[r2SCAN+rVV10] amorphous SiO2 surface model (OH coverage = 4.1 nm⁻²), band of the symmetric C-H stretch of CH3 bonded to N (2 modes per cell) at the reacting site after the step O-H* + SiMe2(NMe2)2 → O-SiMe(NMe2)2* + CH4, A_cell = 1.5 nm² (remark: such values missed their lab check in r2SCAN+rVV10; one small patch, and a learned potential made the glass; the product may have lower forms): harmonic frequency ω of the band's lowest-frequency mode = 2971 cm^-1, ω_harm (highest mode of the band) = 2977 cm^-1
[r2SCAN+rVV10] Si(111) with a full monolayer of H in on-top sites, band of the antisymmetric C-H stretch of CH3 bonded to Si (6 modes per cell) at the reacting site after the step Si-H* + SiMe3(NMe2) → Si-SiMe3* + HNMe2, A_cell = 1.2 nm² (remark: the product may have lower forms): harmonic frequency ω of the band's lowest-frequency mode = 3090 cm^-1, ω_harm (highest mode of the band) = 3116 cm^-1, harmonic frequency ω seen with the IR field perpendicular to the surface plane = 3093 cm^-1, harmonic frequency ω as probed by a surface-parallel IR field = 3098 cm^-1
[r2SCAN+rVV10] NH2/NH-terminated amorphous Si3N4 (4.3 NH2/nm², 4.3 NH/nm²), band of the Si-N stretch of NH2 bonded to Si (mixed with the motion of the slab's own bonds; wag of NH2 bonded to Si; 6 modes per cell), A_cell = 1.2 nm² (remark: such values missed their lab check in r2SCAN+rVV10; one small patch, and a learned potential made the glass): harmonic frequency ω of the band's lowest-frequency mode = 774 cm^-1, ω_harm (highest mode of the band) = 850 cm^-1, harmonic frequency ω seen with the IR field perpendicular to the surface plane = 832 cm^-1, harmonic frequency ω as probed by a surface-parallel IR field = 797 cm^-1
[r2SCAN+rVV10] hydroxylated α-Al2O3(0001) surface with 15.3 bridging OH groups per nm², band of the Al-O stretch of OH bonded to two Al (3 modes per cell) at the reacting site after the step O-H* + Hf(MeCp)2Me(OMe) → O-Hf(MeCp)2(OMe)* + CH4, A_cell = 1.4 nm² (remark: such values missed their lab check in r2SCAN+rVV10; the product may have lower forms): harmonic frequency ω of the band's lowest-frequency mode = 693 cm^-1, ω_harm (highest mode of the band) = 724 cm^-1